Computed values

formula & system & method & remark & molecular adsorption energy (negative if bound) [eV] \\
\hline
dehydrated amorphous SiO$_{2}$ with 1.4 free OH groups per nm² and strained, exposed Si atoms & SiCl4 adsorbed, supercell area of 1.45 nm² & r2SCAN+rVV10 & not checked against measurements; one patch of a glass that a learned potential made; the slab has a lower form & -0.56 \\